Computed values

Ca3NiMnO6 [R-3c], (11-20) surface | r²SCAN | Ead of Cl using r²SCAN -0.81 eV